{"formula": "Ba2AuN", "sg": "R3m", "xc": "PET-MAD-S 1.6 (machine-learned potential)", "lowest zone-centre optic mode frequency (negative when imaginary) [cm-1]": 44.29}
{"formula": "LiNbO3-type LiTaO3", "xc": "PET-OMat-S+D3(BJ) (machine-learned potential)", "mean phonon thermal conductivity κph at a temperature of 300 K [W/(m·K)]": 7.376, "lattice contribution to the thermal conductivity normal to the c axis at room temperature [W/(m·K)]": 6.538, "κL along the c axis at room temperature [W/(m·K)]": 9.053, "κl,avg (300 K, no isotope scattering) [W/(m·K)]": 7.392, "expt.": "thermal conductivity = 4.4 W/(m K) (298 K), thermal conductivity = 4.04 W/(m K) (congruent, 48.5% Li/(Li+Ta), bulk)"}
{"formula": "rhombohedral CaZrP2", "sg": "No. 166", "xc": "GGA-PBEsol", "ρ [g/cm³]": 3.916, "mean nearest-neighbour distance [Å]": 2.694, "lattice constant a [Å]": 3.802, "c [Å]": 19.64, "mean Ca-site bond distance (CN = 6) [Å]": 2.835}
{"formula": "IrWO4", "sg": "I41md", "xc": "GGA-PBEsol", "volume [Å^3/atom]": 11.0}
{"formula": "hexagonal Ta4AuC2As", "sg": "No. 187", "xc": "PET-OMat-S (machine-learned potential)", "remark": "without LO-TO splitting", "highest optical phonon frequency at Γ [cm-1]": 654}
{"formula": "orthorhombic ordered Ga0.25Al0.75", "sg": "No. 65", "xc": "SCAN+rVV10", "enthalpy of formation [eV per atom]": 0.00}
{"formula": "trigonal ZrNi2As2", "sg": "No. 164", "xc": "HSE06", "volume [Å^3/atom]": 15.9}
{"formula": "monoclinic Sc2Pd2Zn", "sg": "No. 12", "xc": "rev-vdW-DF2", "DOS within ~0.4 eV of EF [states/eV per atom]": 0.725}